Calculated properties

Calculations on an O atom (bonded to 1 In, 1 Ga and 1 Zn; 3.84 Å from the defect) at interstitial H (charge +1; as a hydroxyl; nearest metals Ga at 2.4 Å, Ga at 2.5 Å, In at 2.6 Å, Ga at 2.7 Å and In at 3.0 Å) in amorphous In-Ga-Zn-O (In:Ga:Zn = 1:2:1) with LAK on r2SCAN geometries (remark: such values missed their lab check; a learned potential made the glass) yield a NQCC C_Q for ¹⁷O of 2.79 MHz.
With LAK on r2SCAN geometries, we obtain for an O atom (bonded to 3 In and 1 Ga at 2.08 to 2.15 Å) in amorphous In-Ga-O with In:Ga = 2:1 (defect-free, melt-quenched sample 8) (remark: such values missed their lab check; a learned potential made the glass) a NQCC C_Q for ¹⁷O of -2.46 MHz.
With r2SCAN with semicore states, we obtain for an O atom (bonded to 2 Ga and 1 Zn at 1.82 to 2.06 Å) in amorphous In-Ga-Zn-O (In:Ga:Zn = 1:4:1) (defect-free, melt-quenched sample 5) (remark: such values missed their lab check; a learned potential made the glass) a NQCC C_Q for ¹⁷O of 4.80 MHz.
With r²SCAN, we obtain for an O atom (bonded to 3 In and 1 Zn; to 3 In without the defect; 2.71 Å from the defect) at an O vacancy holding two H (charge 0; as two H on metals; the missing O was bonded to 2 In and 2 Zn; nearest metals Zn at 1.9 Å, In at 2.4 Å, Zn at 2.6 Å, In at 2.8 Å and Zn at 3.0 Å) in amorphous In-Zn-O with In:Zn = 1:2 (remark: such values missed their lab check; a learned potential made the glass; the sign means little, as η is near 1) a NQCC C_Q for ¹⁷O of -3.61 MHz and a quadrupolar asymmetry of 0.94.
With r²SCAN, we obtain for an O atom (bonded to 4 Zn; 3.77 Å from the defect) at an O vacancy holding one H (charge -1; as H on metal; the missing O was bonded to 2 In and 2 Zn; nearest metals Zn at 1.9 Å, In at 2.1 Å, Zn at 2.7 Å, In at 3.0 Å and Ga at 3.2 Å) in amorphous In-Ga-Zn-O (In:Ga:Zn = 1:1:2) (remark: such values missed their lab check; a learned potential made the glass; metals trap two of the electrons, and in HSE06 such forms are almost never as stable as charge +1) a NQCC C_Q for ¹⁷O of -1.86 MHz and a quadrupolar asymmetry of 0.84.
Calculations on an O atom (bonded to 1 In and 2 Ga; 3.04 Å from the defect) at an O vacancy with one H 2.3 Å away (charge -1; as H on metal; the missing O was bonded to 3 In and 1 Ga; the metals nearest to the vacant site are In at 1.9 Å, In at 1.9 Å, Ga at 2.1 Å, In at 2.6 Å and Ga at 3.6 Å) in amorphous InGaZnO4 with LAK on r2SCAN geometries (remark: such values missed their lab check; a learned potential made the glass; it may ionize in a larger cell; metals trap two of the electrons, and in HSE06 such forms are almost never as stable as charge +1) yield a NQCC C_Q for ¹⁷O of 5.38 MHz.
With r2SCAN with semicore states, we obtain for an O atom (bonded to 1 Ga and 3 Zn at 1.95 to 2.09 Å) in amorphous In-Ga-Zn-O (In:Ga:Zn = 2:1:3) (defect-free, melt-quenched sample 7) (remark: such values missed their lab check; a learned potential made the glass) a NQCC C_Q for ¹⁷O of 3.28 MHz.
Calculations on an O atom (bonded to 2 In and 2 Zn; 3.71 Å from the defect) at an O vacancy holding one H (charge +1; as H on metal; the missing O was bonded to 3 In and 1 Zn; nearest metals In at 2.1 Å, In at 2.2 Å, In at 2.5 Å, Zn at 2.7 Å and In at 3.6 Å) in amorphous In-Zn-O with In:Zn = 2:1 with r²SCAN (remark: such values missed their lab check; a learned potential made the glass; includes a lasting rearrangement of the glass) yield a NQCC C_Q for ¹⁷O of -2.99 MHz and a quadrupolar asymmetry of 0.57.
With HSE06 on r2SCAN geometries, we obtain for an O atom (bonded to 4 In; 3.28 Å from the defect) at interstitial H (charge -1; as a hydroxyl; nearest metals In at 2.6 Å, In at 2.7 Å, In at 3.2 Å, In at 3.2 Å and In at 3.4 Å) in amorphous In-Zn-O with In:Zn = 1:1 (remark: such values missed their lab check; a learned potential made the glass; it may ionize in a larger cell; metals trap two of the electrons, and in HSE06 such forms are almost never as stable as charge +1) a NQCC C_Q for ¹⁷O of -2.38 MHz.
Calculations on an O atom (bonded to 3 In and 1 Zn; 2.49 Å from the defect) at an O vacancy holding two H (charge +2; as one H on metal and a hydroxyl; the missing O was bonded to 3 In; nearest metals In at 2.0 Å, In at 2.1 Å, In at 2.3 Å, Zn at 3.4 Å and In at 3.6 Å) in amorphous In-Zn oxide (In:Zn = 5:1) with LAK on r2SCAN geometries (remark: such values missed their lab check; a learned potential made the glass) yield a NQCC C_Q for ¹⁷O of -2.63 MHz.
Calculations on an O atom (bonded to 2 In and 2 Zn; 3.22 Å from the defect) at an O vacancy holding one H (charge +1; as H on metal; the missing O was bonded to 4 Zn; nearest metals Zn at 1.9 Å, Zn at 2.0 Å, Zn at 2.1 Å, Zn at 2.1 Å and Zn at 3.5 Å) in amorphous In-Zn-O with In:Zn = 1:5 with LAK on r2SCAN geometries (remark: such values missed their lab check; a learned potential made the glass) yield a NQCC C_Q for ¹⁷O of 2.63 MHz.
Calculations on an O atom (bonded to 4 Zn; 2.78 Å from the defect) at an O vacancy holding one H (charge -1; as H on metal; the missing O was bonded to 2 Ga and 1 Zn; nearest metals Ga at 1.4 Å, Ga at 1.6 Å, Zn at 1.7 Å, Zn at 3.2 Å and Zn at 3.3 Å) in amorphous Ga-Zn oxide (Ga:Zn = 1:5) with LAK on r2SCAN geometries (remark: such values missed their lab check; a learned potential made the glass; it may ionize in a larger cell; metals trap two of the electrons, and in HSE06 such forms are almost never as stable as charge +1) yield a NQCC C_Q for ¹⁷O of 1.57 MHz.
With r²SCAN, we obtain for an O atom (bonded to 2 In and 2 Ga; 3.11 Å from the defect) at an O vacancy (charge +2; the missing O was bonded to 1 In, 2 Ga and 1 Zn; nearest metals Zn at 2.4 Å, Ga at 2.5 Å, In at 2.8 Å, Ga at 2.9 Å and Ga at 3.5 Å) in amorphous In-Ga-Zn oxide (In:Ga:Zn = 3:2:1) (remark: such values missed their lab check; a learned potential made the glass) a NQCC C_Q for ¹⁷O of 3.13 MHz and a quadrupolar asymmetry of 0.70.
Calculations on an O atom (bonded to 1 In and 2 Ga; 3.58 Å from the defect) at an O vacancy (charge +2; the missing O was bonded to 1 In and 2 Ga; nearest metals Ga at 1.8 Å, In at 1.9 Å, Ga at 2.9 Å, Ga at 3.2 Å and In at 3.7 Å) in amorphous In-Ga-O with In:Ga = 1:1 with HSE06 on r2SCAN geometries (remark: such values missed their lab check; a learned potential made the glass) yield a NQCC C_Q for ¹⁷O of 4.43 MHz.
Calculations on an O atom (bonded to 1 In and 2 Ga; 2.81 Å from the defect) at interstitial H (charge -1; as a hydroxyl; nearest metals Ga at 2.4 Å, In at 2.6 Å, Ga at 2.7 Å, Ga at 2.8 Å and Ga at 3.1 Å) in amorphous In-Ga oxide (In:Ga = 1:2) with HSE06 on r2SCAN geometries (remark: such values missed their lab check; a learned potential made the glass; metals trap two of the electrons, and in HSE06 such forms are almost never as stable as charge +1; includes a lasting rearrangement of the glass) yield a NQCC C_Q for ¹⁷O of 4.86 MHz.
Calculations on an O atom (bonded to 2 In and 1 Ga; 3.00 Å from the defect) at interstitial H (charge +1; as a hydroxyl; nearest metals Ga at 2.5 Å, In at 2.6 Å, In at 2.6 Å, In at 2.8 Å and Zn at 3.2 Å) in amorphous In-Ga-Zn-O (In:Ga:Zn = 2:3:1) with LAK on r2SCAN geometries (remark: such values missed their lab check; a learned potential made the glass; includes a lasting rearrangement of the glass) yield a NQCC C_Q for ¹⁷O of 4.27 MHz.
With r²SCAN, we obtain for an O atom (bonded to 3 Zn; 3.95 Å from the defect) at interstitial H (charge +1; as a hydroxyl; nearest metals Zn at 2.2 Å, Zn at 2.3 Å, Zn at 2.5 Å, Zn at 2.7 Å and Zn at 2.7 Å) in amorphous In-Zn-O with In:Zn = 1:3 (remark: such values missed their lab check; a learned potential made the glass) a NQCC C_Q for ¹⁷O of 3.44 MHz and a quadrupolar asymmetry of 0.82.
With r2SCAN with semicore states, we obtain for an O atom (bonded to 3 Ga at 1.86 to 1.89 Å) in amorphous Ga-Zn oxide (Ga:Zn = 2:1) (defect-free, quenched sample 5) (remark: such values missed their lab check; a learned potential made the glass) a NQCC C_Q for ¹⁷O of 5.53 MHz.
With HSE06 on r2SCAN geometries, we obtain for an O atom (bonded to 3 In and 1 Ga; 2.98 Å from the defect) at interstitial H (charge -1; as a hydroxyl; nearest metals In at 2.5 Å, In at 2.5 Å, Zn at 2.5 Å, In at 2.8 Å and In at 3.0 Å) in amorphous In-Ga-Zn oxide (In:Ga:Zn = 4:1:1) (remark: such values missed their lab check; a learned potential made the glass; metals trap two of the electrons, and in HSE06 such forms are almost never as stable as charge +1; includes a lasting rearrangement of the glass) a NQCC C_Q for ¹⁷O of -2.36 MHz.
Calculations on an O atom (bonded to 2 Ga and 2 Zn; 2.98 Å from the defect) at an O vacancy holding one H (charge +1; as H on metal; the missing O was bonded to 2 In and 1 Zn; nearest metals In at 2.0 Å, Zn at 2.1 Å, In at 2.1 Å, Zn at 2.9 Å and Ga at 3.6 Å) in amorphous In-Ga-Zn-O (In:Ga:Zn = 2:1:2) with r²SCAN (remark: such values missed their lab check; a learned potential made the glass) yield a NQCC C_Q for ¹⁷O of -2.52 MHz and a quadrupolar asymmetry of 0.42.
Calculations on an O atom (bonded to 2 Ga and 2 Zn; to 2 Ga and 1 Zn without the defect; 2.45 Å from the defect) at interstitial H (charge -1; as a hydroxyl; nearest metals Zn at 2.5 Å, Ga at 2.5 Å, Ga at 2.5 Å, Ga at 2.6 Å and Ga at 2.8 Å) in amorphous Ga-Zn-O with Ga:Zn = 5:1 with r²SCAN (remark: such values missed their lab check; a learned potential made the glass; metals trap two of the electrons; includes a lasting rearrangement of the glass) yield a NQCC C_Q for ¹⁷O of -2.93 MHz and a quadrupolar asymmetry of 0.55.
Calculations on an O atom (bonded to 4 In; 3.00 Å from the defect) at an O vacancy holding one H (charge +1; as H on metal; the missing O was bonded to 4 In; nearest metals In at 2.0 Å, In at 2.4 Å, In at 2.5 Å, In at 2.6 Å and In at 3.4 Å) in amorphous In2O3 with r²SCAN (remark: such values missed their lab check; a learned potential made the glass) yield a NQCC C_Q for ¹⁷O of -0.99 MHz and a quadrupolar asymmetry of 0.56.
Calculations on an O atom (bonded to 3 Ga at 1.84 to 2.13 Å) (the higher in coupling of 2 such) in amorphous Ga2O3 (defect-free, quenched sample 7) with r2SCAN with semicore states (remark: such values missed their lab check; a learned potential made the glass) yield a NQCC C_Q for ¹⁷O of 5.13 MHz.
Calculations on an O atom (bonded to 3 In; to 4 In without the defect; 1.60 Å from the defect) at interstitial H (charge +1; as a hydroxyl; nearest metals In at 2.6 Å, In at 2.6 Å, In at 2.6 Å, In at 2.8 Å and In at 3.2 Å) in amorphous In-Ga oxide (In:Ga = 3:1) with r²SCAN (remark: such values missed their lab check; a learned potential made the glass; includes a lasting rearrangement of the glass) yield a NQCC C_Q for ¹⁷O of -1.71 MHz and a quadrupolar asymmetry of 0.49.
Calculations on an O atom (bonded to 2 In and 2 Zn at 1.94 to 2.32 Å) in amorphous In-Ga-Zn oxide (In:Ga:Zn = 3:1:1) (defect-free, quenched sample 5) with LAK on r2SCAN geometries (remark: such values missed their lab check; a learned potential made the glass) yield a NQCC C_Q for ¹⁷O of -1.79 MHz.
With HSE06 on r2SCAN geometries, we obtain for an O atom (bonded to 2 In and 2 Zn; 3.00 Å from the defect) at interstitial H (charge +1; as a hydroxyl; nearest metals Zn at 2.6 Å, In at 2.6 Å, In at 2.7 Å, In at 2.7 Å and In at 2.8 Å) in amorphous In-Ga-Zn-O (In:Ga:Zn = 5:1:3) (remark: such values missed their lab check; a learned potential made the glass) a NQCC C_Q for ¹⁷O of -1.80 MHz.
With HSE06 on r2SCAN geometries, we obtain for an O atom (bonded to 1 Ga and 3 Zn; 3.95 Å from the defect) at interstitial H (charge +1; as a hydroxyl; nearest metals Zn at 2.2 Å, Zn at 2.5 Å, Ga at 2.7 Å, Zn at 2.7 Å and Ga at 2.8 Å) in amorphous Ga-Zn oxide (Ga:Zn = 1:1) (remark: such values missed their lab check; a learned potential made the glass; includes a lasting rearrangement of the glass) a NQCC C_Q for ¹⁷O of -4.11 MHz.
With LAK on r2SCAN geometries, we obtain for an O atom (bonded to 4 Zn; 2.60 Å from the defect) at an O vacancy (charge +2; the missing O was bonded to 1 Ga and 2 Zn; nearest metals Zn at 1.9 Å, Ga at 2.2 Å, Zn at 2.6 Å, Ga at 3.2 Å and Ga at 3.9 Å) in amorphous Ga-Zn-O with Ga:Zn = 1:2 (remark: such values missed their lab check; a learned potential made the glass; includes a lasting rearrangement of the glass) a NQCC C_Q for ¹⁷O of 4.75 MHz.
With HSE06 on r2SCAN geometries, we obtain for an O atom (bonded to 1 In and 3 Ga; 2.31 Å from the defect) at an O vacancy (charge +2; the missing O was bonded to 1 In and 2 Ga; nearest metals Ga at 2.1 Å, Ga at 2.3 Å, In at 2.4 Å, Ga at 3.1 Å and Ga at 3.2 Å) in amorphous In-Ga oxide (In:Ga = 1:5) (remark: such values missed their lab check; a learned potential made the glass; includes a lasting rearrangement of the glass) a NQCC C_Q for ¹⁷O of 4.57 MHz.
With LAK on r2SCAN geometries, we obtain for an O atom (bonded to 3 In; to 4 In without the defect; 2.97 Å from the defect) at interstitial H (charge +1; as a hydroxyl; nearest metals In at 2.6 Å, In at 2.6 Å, Zn at 2.7 Å, In at 2.8 Å and In at 3.3 Å) in amorphous In-Ga-Zn-O (In:Ga:Zn = 10:1:1) (remark: such values missed their lab check; a learned potential made the glass) a NQCC C_Q for ¹⁷O of 4.55 MHz.
With LAK on r2SCAN geometries, we obtain for an O atom (bonded to 1 Ga and 2 Zn at 1.81 to 1.97 Å) (the higher in coupling of 2 such) in amorphous In-Ga-Zn-O (In:Ga:Zn = 1:3:6) (defect-free, melt-quenched sample 8) (remark: such values missed their lab check; a learned potential made the glass) a NQCC C_Q for ¹⁷O of 4.31 MHz.